Calculated properties

r²SCAN shifted to the HSE06 gap + spin-orbit coupling run on Rb2KAu3Bi2 (R-3m) finished: refractive index at 589 nm (across c) = 4.13, refractive index at 589 nm (along c) = 4.56